formula & space group & system & functional & ΔE_f [eV atom⁻¹] \\
\hline
InGaAl2O6 & Pm & 2 + 2 superlattice & SevenNet-0 (machine-learned potential) & -2.30 \\